Simulation summary

At the RPBE//r2SCAN+rVV10 level, the reaction Si-O-H* + LaCp3 → Si-O-La(C5H5)2* + CpH (next cycle's ligand exchange; following O-H* + SiCl4 → O-SiCl3* + HCl and then O-SiCl3* + H2O → O-SiCl2(OH)* + HCl and then O-SiCl2(OH)* + H2O → O-SiCl(OH)2* + HCl and then O-SiCl(OH)2* + H2O → O-Si(OH)3* + HCl; the grafted Si is bonded to one O of the surface) on (101) face of α-cristobalite (SiO2) bearing 4.9 single silanols (≡Si–OH) per square nanometre (in-plane supercell area of 1.63 nm²) (remark: r2SCAN+rVV10 missed its lab check on barriers; the path ends above the lowest product, and the step's own rise may be far lower) shows an overall barrier (largest rise from any state to a later one, desorption included) of 0.69 eV. According to BEEF-vdW on rescaled rev-vdW-DF2 geometries, inward diffusion of F at the W(100) surface (1.2 F atoms/nm², from its most stable site on the surface to that up to 2.15 Å deep) (remark: not checked against measurements) has an overall barrier (without zero-point energy) of 7.10 eV. According to RPBE//r2SCAN+rVV10, the reaction O-InMe2* + OH → O-InMe(OH)* + Me (ligand's substitution by a radical; following O-H* + InMe3 → O-InMe2* + CH4; the grafted In is bonded to one O and one OH of the surface) on hydroxylated bixbyite In2O3(111) surface with a bridging OH density of 3.4 nm⁻² (A = 1.78 nm² per surface cell) (remark: not checked against measurements; a barrierless path may exist; a lower path may exist; other bonds change too) has an overall barrier (largest rise from any state to a later one, desorption included) of 0.08 eV. At the rev-vdW-DF2//r2SCAN+rVV10 level, the ligand transfer F* + SOCl2 → Cl* + SOFCl, which hands Cl to a top Zr atom (originally bonded to 5 F and 3 O) on m-ZrO2(-111) fluorinated to 18.0 F per nm² (surface area of 1.33 nm² per cell) (remark: r2SCAN+rVV10 missed its lab check on barriers; a lower path may exist; other bonds change too; the barrier may be largely the molecule's release from another site; the ligand ends on another atom; the products lie above the transition state; the saddle covers only part of the step; the saddle may be that of another motion; the starting site has a lower form; the surface is metastable, as it has a lower form) shows an overall barrier (largest rise from any state to a later one, desorption included) of 0.95 eV. According to r2SCAN+rVV10, the ligand transfer F* + Al(CH3)3 → CH3* + AlF(CH3)2, which hands CH3 to a top Hf atom (originally bonded to 6 F; already with 2 CH3 in place of as many F) on HfF4(100) (1.52 nm² cell) (remark: this method missed its lab check on barriers; a higher saddle may lie on the way; a lower path may exist; the barrier may be largely the molecule's release from another site; the ligand ends on another atom; the product has a lower form; the saddle covers only part of the step; the saddle may be that of another motion) has an overall barrier (largest rise from any state to a later one, desorption included) of 2.78 eV.